stannite Cu<sub>2</sub>HgSiTe<sub>4</sub> was studied in PET-OMAD-S (machine-learned potential), where its formation energy per atom equals -0.07 eV atom⁻¹.

Within r²SCAN, orthorhombic SrCaCuN in Cmcm is found to have a formation energy per atom of -0.50 eV atom⁻¹.

Within r2SCAN+rVV10, orthorhombic GeO<sub>2</sub> (germanium dioxide) in Pna2<sub>1</sub> is found to have a formation energy per atom of -1.77 eV atom⁻¹. Measurements on GeO2 (amorphous) find a formation enthalpy of -128.3 kcal/mol (298 K, glass).

Within PBEsol, monoclinic SnGe<sub>2</sub>Se<sub>6</sub> in C2/c is found to have a formation energy per atom of -0.20 eV atom⁻¹.

Within MACE-MPA-0+D3(BJ) (machine-learned potential), monoclinic LuSc<sub>3</sub>H<sub>4</sub>O<sub>4</sub>Se<sub>4</sub> in Cm is found to have a formation energy per atom of -2.04 eV atom⁻¹.

trigonal FrLi<sub>3</sub>S<sub>2</sub> in P-3m1 was studied in PBEsol, where its formation energy per atom equals -0.98 eV atom⁻¹.

rhombohedral La<sub>2</sub>Rh in R-3m was studied in optPBE-vdW (remark: doubtful: it includes the strain energy of another functional's geometry), where its formation energy per atom equals -0.58 eV atom⁻¹.

tetragonal Na<sub>2</sub>TlPO<sub>4</sub> in I-42m was studied in r2SCAN+D3(BJ), where its formation energy per atom equals -2.14 eV atom⁻¹.

cubic Pd<sub>13</sub>Te<sub>3</sub> in Fd-3m was studied in r2SCAN+rVV10, where its formation energy per atom equals -0.23 eV atom⁻¹.

monoclinic CsRbH<sub>2</sub>Br<sub>3</sub>Cl in C2 was studied in r²SCAN, where its formation energy per atom equals -1.32 eV atom⁻¹.

monoclinic ordered InP<sub>0.25</sub>As<sub>0.75</sub> in Cm was studied in SevenNet-0 (machine-learned potential), where its formation energy per atom equals -0.22 eV atom⁻¹.

monoclinic CuZrF<sub>6</sub> (copper(II) hexafluorozirconate) in C2/m was studied in HSE06 (remark: doubtful), where its formation energy per atom equals -3.15 eV atom⁻¹.

CuAg6Pd5Sn4 in Fmm2 was studied in SevenNet-0 (machine-learned potential), where its formation energy per atom equals -0.23 eV atom⁻¹.

Within HSE06, monoclinic Nb<sub>5</sub>VMo<sub>6</sub>Si<sub>4</sub> in C2 is found to have a formation energy per atom of -0.49 eV atom⁻¹.

Within r2SCAN+rVV10, SrPtTeO6 in P312 (remark: doubtful: it includes the strain energy of another functional's geometry) is found to have a formation energy per atom of -1.66 eV atom⁻¹.

tetragonal SrSc<sub>4</sub>Ni<sub>5</sub> in P4/mmm was studied in HSE06 (remark: doubtful: it includes the strain energy of another functional's geometry), where its formation energy per atom equals -0.36 eV atom⁻¹.